V$_{3}$CrFe$_{10}$ (Amm2) / DFT-PBEsol / average distance from V to its 8 nearest neighbors 2.468 Å